## O vacancy with added N near the interface of amorphous Al2O3 on SnO(001), SnO side of interface 1, d = 2.7 Å
r2SCAN+rVV10 results
remark: one site in one model; shallow levels aren't counted
lowest-energy charge state over the entire SnO bandgap: -1 e